non-crystalline InGaZnO₄ formed by cooling at 270 kelvin per picosecond, Ga atom (bonded to 4 O; to 5 O without the defect; 2.36 Å from the defect) at an O vacancy (charge 0; the missing O was bonded to 2 In and 1 Ga; nearest metals In at 1.7 Å, In at 2.1 Å, Ga at 2.4 Å, Ga at 3.1 Å and Ga at 3.4 Å) / HSE06 on r²SCAN geometries (remark: such values missed their lab check; a learned potential made the glass; the structure isn't a minimum in HSE06) / ⁷¹Ga quadrupole coupling C_Q (eQV_zz/h): -20.0 MHz
amorphous Ga2O3, Ga atom (bonded to 5 O; 3.09 Å from the defect) at an O vacancy holding one H (charge -1; as H on metal; the missing O was bonded to 3 Ga; nearest metals Ga at 1.6 Å, Ga at 1.6 Å, Ga at 2.1 Å, Ga at 3.3 Å and Ga at 3.4 Å) / LAK on r²SCAN geometries (remark: such values missed their lab check; a learned potential made the glass; metals trap two of the electrons, and in HSE06 such forms are almost never as stable as charge +1; the sign means little, as η is near 1) / ⁷¹Ga quadrupole coupling C_Q (eQV_zz/h): -9.9 MHz
non-crystalline In–Ga–Zn oxide with [In]:[Ga]:[Zn] = 2:2:1, Ga atom (bonded to 4 O at 1.83 to 1.87 Å), quenched structure 6, no defects / r²SCAN with semicore states (remark: such values missed their lab check; a learned potential made the glass) / ⁷¹Ga quadrupole coupling C_Q (eQV_zz/h): 16.1 MHz
amorphous Ga-Zn mixed oxide with a molar Ga-to-Zn ratio of 5:1, Ga atom (neighbours O at 1.75, 1.78 and 1.82 Å; nearest metal Ga at 3.01 Å; 2.43 Å from the defect) at an O vacancy (charge +2; the missing O was bonded to 2 Ga and 2 Zn; nearest metals Ga at 2.2 Å, Ga at 2.4 Å, Zn at 2.5 Å, Zn at 2.7 Å and Ga at 3.0 Å) / r²SCAN (remark: such values missed their lab check; a learned potential made the glass; includes a lasting rearrangement of the glass) / ⁷¹Ga quadrupole coupling C_Q (eQV_zz/h): 59.1 MHz / quadrupolar asymmetry parameter η_Q: 0.49